At the HSE06@PBE level, the Ge₂Si (001) surface [No. 63] (H-terminated 6.6 Å slab) shows an electron affinity χ of 3.51 eV.
At the PET-OMat-S (machine-learned potential) level, SnSi₃C₄ [No. 215] shows a B0 of 180 GPa.